Calculated properties

| formula | system | method | remark | result |
|---|---|---|---|---|
| interstitial molecular N$_{2}$ in amorphous InGaZnO$_{4}$ quenched at 3 K/ps | adjacent to a void, where the charge 0 state is an N$_{2}$ molecule with no metal bound to either N, Fermi energy at the conduction band edge, relative to gaseous N$_{2}$ | HSE06 hybrid DFT | a learned potential made the glass; not checked against measurements; without dispersion; one site in one model | formation energy of the defect in the 0 charge state 1.66 eV |
| methylated a-SiO$_{2}$ slab modeling SiOCH, bearing 2.8 Si-CH$_{3}$ groups and 1.4 OH groups per nm² | reaction [C4H11O3Si]* + Ru(tmm)(CO)3 → [C4H11O3Si]Ru(tmm)(CO)2* + CO (Ru(tmm)(CO)3 = tricarbonyl(trimethylenemethane)ruthenium) at a full inhibitor layer of butyltrihydroxysilane (bound by Si(nBu)(OH)3 → SiC4H11O3* + H*; 2.8 per nm²), simulation cell cross-section 1.45 nm² | r²SCAN+rVV10 | not checked against measurements; an unconfirmed saddle; one patch of a glass that a learned potential made; the slab may have a lower form | transition-state energy relative to the separated reactants 1.29 eV; energy barrier with respect to the adsorbed state 1.91 eV |